1. bixbyite In2O3 (Ia-3), N on O's site next to a vacancy of In, charge +1, spin 1/2, on the In site with 6 O at a mean 2.19 Å, about C1 symmetry, nucleus: In with 6 O at 2.11 to 2.39 Å, 3.55 Å from the atom with the most spin: DD-PBE0 on HSE06 geometries (remark: this charge is never the stable one) quadrupolar coupling constant C_Q of ¹¹⁵In 268 MHz, Voronoi spin population of the atom 0.002 electrons